Simulation summary

Crystal, Symmetry, System, Method, Remark, Mean electron effective mass [m_e]
BiSbTi₄O₁₁, Cm, -, r²SCAN, -, 1.45
LiScRhP, F4̄3m, -, GGA-PBEsol, -, 0.42
Pb3ZnS4, Amm2, -, GGA-PBEsol, -, 0.16
Cd2Mg2S3Se, Amm2, -, r²SCAN, -, 0.22
InGaAl2Sb4, Pmm2, -, rev-vdW-DF2, doubtful, 0.12
Mg₂GeS₄, I4̄2m, -, HSE, -, 0.74
CaLuNO, Pmma, -, r²SCAN-L, -, 0.35
KN₃ (potassium azide), R3̄m, -, GGA-PBEsol, -, 1.09
Mg₂SnSiP₄, I4̄, -, GGA-PBEsol, doubtful, 0.60
RbLaO₂, R3̄m, cell parameters taken from KLaO₂, GGA-PBEsol, -, 0.65
InGa4P4Sb, Cm, -, r²SCAN, doubtful, 0.10
Al6AsP3Sb2, P1, -, GGA-PBEsol, -, 0.32